Computed values

crystal & system & method & remark & result \\
\hline
reaction N2H4* → 2 NH2* on Ru(0001) precovered with 1.3 dmpd per nm² & 1.59 nm² cell, dmpd: 2,4-dimethylpentadienyl & optB88-vdW//rev-vdW-DF2 & the same calculation in rev-vdW-DF2 missed its lab check on clean surfaces' barriers; any barrier to entering the layer is left out & apparent activation energy relative to the gas-phase reactant -1.14 eV \\
reaction N2H4* → 2 NH2* on Rh(211) precovered with 1.7 (MeCp) per nm² & supercell area of 1.78 nm² & optB88-vdW//rev-vdW-DF2 & the same calculation in rev-vdW-DF2 missed its lab check on clean surfaces' barriers; the layer has a lower arrangement that the search missed; any barrier to entering the layer is left out & apparent activation energy relative to the gas-phase reactant -1.11 eV \\
AlH(CH$_3$)$_2$_ad → AlH(CH$_3$)_ad + CH$_3$_ad on Ta-precovered Al$_3$Ta(110) (Al-term., 17.9 Ta_ad/nm²) & supercell area of 1.4 nm² & r2SCAN+rVV10//rev-vdW-DF2 & the same calculation in rev-vdW-DF2 missed its lab check on clean surfaces' barriers; the barrier may be too high, as the path starts above the reactants' lowest state; further bonds break past the saddle & apparent activation energy relative to the gas-phase reactant -3.92 eV; ΔE$_a$,app (covered − clean), with gas-phase reference states -2.51 eV \\
reaction Ir(C2H4)2(Cp)* → Ir(C2H4)2* + (Cp)* on Ir(111) precovered with 1.2 (Cp) per nm² & supercell area of 1.61 nm² & r2SCAN+rVV10//rev-vdW-DF2 & the same calculation in rev-vdW-DF2 missed its lab check on clean surfaces' barriers; any barrier to entering the layer is left out; DFT didn't follow the whole path & apparent activation energy relative to the gas-phase reactant -0.19 eV \\
the reaction CH3OH* → CH2OH* + H* on Mo(321) precovered with 6.3 Br per nm² & 1.11 nm² cell & r2SCAN+rVV10//rev-vdW-DF2 & the same calculation in rev-vdW-DF2 missed its lab check on clean surfaces' barriers; the layer rearranges into a higher form than its reference, and a lower one may exist; any barrier to entering the layer is left out & apparent activation energy relative to the gas-phase reactant 0.20 eV \\
Si$_3$H$_8$* dissociation to SiH$_3$SiHSiH$_3$* + H* on the (110) face of Si-terminated Mo$_3$Si carrying 3.0 CO per nm² & supercell area of 1.35 nm² & rev-vdW-DF2 & this method missed its lab check on clean surfaces' barriers & apparent activation energy relative to the gas-phase reactant -1.69 eV; ΔE$_a$,app (covered − clean), with gas-phase reference states 0.04 eV \\
NiCl$_2$* dissociation to NiCl* and Cl* on the Al/Ni-terminated NiAl(110) surface at a preadsorbed CH$_3$CH(CH$_2$)CH$_3$ coverage of 3.2 nm⁻² & supercell area of 0.94 nm² & r2SCAN+rVV10//rev-vdW-DF2 & the same calculation in rev-vdW-DF2 missed its lab check on clean surfaces' barriers; any barrier to entering the layer is left out & apparent activation energy relative to the gas-phase reactant -2.49 eV \\